Calculated properties

When MgS₅SeZn₅ [No. 156] is calculated with HSEsol, the calculated lowest direct bandgap is 2.641 eV and the hole effective mass (harmonic mean over directions) is 0.451 mₑ.
When NaLi2Rh3Se6 [R-3] (on the lattice of NaLi2Rh3S6) is calculated with optB88-vdW, the calculated lowest direct bandgap is 0.635 eV.
When AgCuHgS₄Si [No. 82] is calculated with hybrid DFT (HSE06), the calculated lowest direct bandgap is 1.571 eV.
When C6F8O4 [P-1] (+1.5% uniaxial strain along [100]) is calculated with r²SCAN+D3(BJ), the calculated lowest direct bandgap is 3.481 eV.